Q: What does r2SCAN meta-GGA give for monoclinic ZnInLaTe2Se in Pm, No. 6?
A: The polycrystalline transverse sound velocity is 1.571 km s⁻¹ and the Debye temperature from elastic constants is 159.0 K.

Q: What does GGA-PBEsol give for CuAg$_{2}$Co$_{2}$ in R3m, no. 160?
A: The polycrystalline transverse sound velocity is 2.428 km s⁻¹ and the Debye temperature from elastic constants is 342.5 K.

Q: What does r2SCAN meta-GGA give for Ga$_{2}$AlPAs$_{2}$ in C2/m, no. 12?
A: The polycrystalline transverse sound velocity is 2.362 km s⁻¹ and the Debye temperature from elastic constants is 301.3 K.

Q: What does HSE06 hybrid DFT give for GaAlCuTi$_{6}$ in P$\bar{6}$, no. 174?
A: The polycrystalline transverse sound velocity is 3.806 km s⁻¹ and the Debye temperature from elastic constants is 499.3 K.

Task: estimate the PET-MAD-S 1.6 (machine-learned potential) result for Au8Ag2InGa in C2/m.
Answer: polycrystalline transverse sound velocity 0.936 km s⁻¹ and Debye temperature from elastic constants 121.5 K

Task: estimate the r2SCAN meta-GGA result for Al$_{2}$Cu$_{5}$ZnCa$_{4}$ in Amm2, no. 38.
Answer: polycrystalline transverse sound velocity 2.892 km s⁻¹ and Debye temperature from elastic constants 362.9 K

Q: What does PET-OMat-S (machine-learned potential) give for AlGa$_{4}$In$_{2}$ScAs$_{8}$ in Pm, no. 6?
A: The polycrystalline transverse sound velocity is 2.315 km s⁻¹ and the Debye temperature from elastic constants is 260.2 K.

Task: estimate the MACE-MPA-0+D3(BJ) (machine-learned potential) result for ZnMg$_{4}$CdO$_{6}$ in Cm, no. 8.
Answer: polycrystalline transverse sound velocity 3.037 km s⁻¹ and Debye temperature from elastic constants 437.6 K